oxygen chemisorbed on a one-atom-thick rhodium overlayer on the (111) face of platinum at -1.3 percent strain | HSE06 (VASP, free layers: 2, k points: 12, layers: 4) | O adsorption energy at 1/4 ML: -2.66 eV | change in work function at 1/4 ML: 0.68 eV
O/Os/Rh/Os(0001) at +4% strain | BEEF-vdW (VASP, free layers: 2, k points: 12, layers: 4) | O adsorption energy at 1/4 ML: -2.94 eV
oxygen on Pd(111) at +2% strain | r²SCAN (VASP, four layers) | O adsorption energy at 1/4 ML: -1.70 eV | upright O vibration at 1/4 ML: 454 cm⁻¹
oxygen on a monolayer of Cu on Ir on Cu(111) at +2% strain | the mean of r²SCAN and BEEF-vdW (remark: a layer is far from its own lattice) | O adsorption energy at 1/4 ML: -2.03 eV | O adsorption energy from 1/4 to 1/2 ML: -0.37 eV | energy of swapping the top two layers under oxygen: 0.061 eV/atom
O/Re(0001) at -2% strain | HSE06 (our DFT code, free layers: 2, k points: 12, layers: 4) | O adsorption energy at 1/4 ML: -3.58 eV | O adsorption energy from 1/4 to 1/2 ML: -3.42 eV | change in work function at 1/4 ML: 0.01 eV
chemisorbed oxygen on Lu/Sc(0001) capped with one monolayer of Sc | the mean of r²SCAN and BEEF-vdW (remark: a layer is far from its own lattice) | O adsorption energy at 1/4 ML: -6.49 eV | energy of swapping the top two layers under oxygen: 0.23 eV/atom
oxygen on a monolayer of Pd on Ru(0001) at +0.8% strain | the mean of r²SCAN and BEEF-vdW | O adsorption energy at 1/4 ML: -0.77 eV | O adsorption energy from 1/4 to 1/2 ML: -0.19 eV | O adsorption energy from 1/2 to 1 ML: 1.06 eV | change in work function at 1/4 ML: 0.96 eV | upright O vibration at 1/4 ML: 450 cm⁻¹ | energy of swapping the top two layers under oxygen: -0.091 eV/atom
oxygen chemisorbed on a one-atom-thick rhenium overlayer on the (111) face of palladium at +4 percent strain | BEEF-vdW (Quantum ESPRESSO, free layers: 3, k points: 12, layers: 6) | O adsorption energy at 1/4 ML: -4.00 eV | O adsorption energy from 1/4 to 1/2 ML: -3.71 eV
adsorbed oxygen on a single-layer V skin on W(110) | BEEF-vdW (Quantum ESPRESSO, free layers: 2, k points: 12, layers: 4, spin orbit: False) | O adsorption energy at 1/4 ML: -5.22 eV
O/Mo(110) adsorption system | the mean of r²SCAN and BEEF-vdW | O adsorption energy at 1/4 ML: -4.27 eV | O adsorption energy from 1/4 to 1/2 ML: -3.96 eV | O adsorption energy from 1/2 to 1 ML: -3.42 eV | change in work function at 1/4 ML: 0.05 eV | upright O vibration at 1/4 ML: 478 cm⁻¹ | energy of swapping the top two layers under oxygen: 0.00 eV/atom
O/Al/Ir/Al(111) at +2% strain | the mean of r²SCAN and BEEF-vdW | O adsorption energy at 1/4 ML: -4.62 eV | change in work function at 1/4 ML: 0.20 eV | energy of swapping the top two layers under oxygen: 2.4 eV/atom
adsorbed oxygen on a single-layer Re skin on Os(0001) | the mean of r²SCAN and BEEF-vdW | O adsorption energy at 1/4 ML: -3.45 eV | O adsorption energy from 1/4 to 1/2 ML: -3.32 eV | O adsorption energy from 1/2 to 1 ML: -3.02 eV | change in work function at 1/4 ML: -0.02 eV | upright O vibration at 1/4 ML: 537 cm⁻¹ | energy of swapping the top two layers under oxygen: 0.27 eV/atom
O/W(110) at -3% strain | BEEF-vdW (VASP) | O adsorption energy at 1/4 ML: -3.92 eV
oxygen on two atomic layers of cobalt supported on the (111) face of nickel (strain -2%) | RPA (GPAW) | O adsorption energy at 1/4 ML: -2.52 eV | O adsorption energy from 1/4 to 1/2 ML: -1.22 eV
oxygen on Pt(111) at +1% strain | HSE06 (VASP, free layers: 2, layers: 4) | O adsorption energy at 1/4 ML: -1.48 eV | change in work function at 1/4 ML: 0.32 eV
oxygen on two atomic layers of iridium supported on the (111) face of palladium (strain +0.6%) | r²SCAN (VASP, free layers: 2, layers: 4) | O adsorption energy at 1/4 ML: -1.70 eV
chemisorbed O on 1 ML of Rh on Ru-covered Os(0001) | the mean of r²SCAN and BEEF-vdW | O adsorption energy at 1/4 ML: -1.94 eV | O adsorption energy from 1/4 to 1/2 ML: -1.30 eV | O adsorption energy from 1/2 to 1 ML: -0.71 eV | change in work function at 1/4 ML: 0.52 eV | upright O vibration at 1/4 ML: 463 cm⁻¹ | energy of swapping the top two layers under oxygen: -0.016 eV/atom
oxygen on a monolayer of Ru on Rh(111) at +8.5% strain | the mean of r²SCAN and BEEF-vdW | O adsorption energy at 1/4 ML: -3.46 eV | upright O vibration at 1/4 ML: 386 cm⁻¹ | energy of swapping the top two layers under oxygen: 0.041 eV/atom
O/Co(0001) at +0.5% strain | the mean of r²SCAN and BEEF-vdW | O adsorption energy at 1/4 ML: -2.62 eV | energy of swapping the top two layers under oxygen: 0.00 eV/atom
oxygen chemisorbed on a one-atom-thick iridium overlayer on the (111) face of platinum at -3 percent strain | r²SCAN (VASP, free layers: 2, k points: 16, layers: 4) | O adsorption energy at 1/4 ML: -2.19 eV | O adsorption energy from 1/4 to 1/2 ML: -1.52 eV
O/Rh(111) at +1% strain | the mean of r²SCAN and BEEF-vdW | O adsorption energy at 1/4 ML: -1.96 eV | O adsorption energy from 1/4 to 1/2 ML: -1.61 eV | energy of swapping the top two layers under oxygen: 0.00 eV/atom
oxygen on a monolayer of Ru on Pt(111) at -3% strain | r²SCAN (our DFT code, free layers: 2, k points: 12, layers: 4) | O adsorption energy at 1/4 ML: -3.02 eV
oxygen on a monolayer of Ru on Pt on Pd(111) at +0.8% strain | the mean of r²SCAN and BEEF-vdW | O adsorption energy at 1/4 ML: -3.19 eV | O adsorption energy from 1/4 to 1/2 ML: -2.65 eV | O adsorption energy from 1/2 to 1 ML: -2.32 eV | energy of swapping the top two layers under oxygen: 0.59 eV/atom
oxygen on Al(111) | the mean of r²SCAN and BEEF-vdW | O adsorption energy at 1/4 ML: -4.46 eV | O adsorption energy from 1/4 to 1/2 ML: -4.79 eV | O adsorption energy from 1/2 to 1 ML: -5.11 eV | change in work function at 1/4 ML: -0.07 eV | upright O vibration at 1/4 ML: 373 cm⁻¹ | energy of swapping the top two layers under oxygen: 0.00 eV/atom
oxygen chemisorbed on a one-atom-thick technetium overlayer on the (111) face of platinum at -3 percent strain | r²SCAN (VASP, four layers) | O adsorption energy at 1/4 ML: -3.67 eV | upright O vibration at 1/4 ML: 508 cm⁻¹
oxygen on two atomic layers of nickel supported on the (111) face of copper (strain +2%) | BEEF-vdW (Quantum ESPRESSO) | O adsorption energy at 1/4 ML: -2.45 eV
O/Sc(0001) at +0.7% strain | RPA (GPAW) | O adsorption energy at 1/4 ML: -6.59 eV
O/V(110) at +0.5% strain | the mean of r²SCAN and BEEF-vdW | O adsorption energy at 1/4 ML: -5.17 eV | O adsorption energy from 1/4 to 1/2 ML: -4.58 eV | O adsorption energy from 1/2 to 1 ML: -3.65 eV | change in work function at 1/4 ML: -0.15 eV | upright O vibration at 1/4 ML: 506 cm⁻¹ | energy of swapping the top two layers under oxygen: 0.00 eV/atom
adsorbed oxygen on a single-layer W skin on Os(0001) | r²SCAN (VASP, four layers) | O adsorption energy at 1/4 ML: -4.34 eV | change in work function at 1/4 ML: -0.32 eV
oxygen on Ag(111) at +0.5% strain | BEEF-vdW (VASP) | O adsorption energy at 1/4 ML: -0.25 eV | change in work function at 1/4 ML: 1.2 eV
O/Ir/Rh/Ir(111) at -3% strain | r²SCAN (VASP, cutoff ev: 700, free layers: 2, k points: 12, layers: 4) | O adsorption energy at 1/4 ML: -1.51 eV
oxygen on a monolayer of Zn on Re(0001) | r²SCAN (VASP, free layers: 3, k points: 16, layers: 7) | O adsorption energy at 1/4 ML: -2.22 eV | change in work function at 1/4 ML: 0.49 eV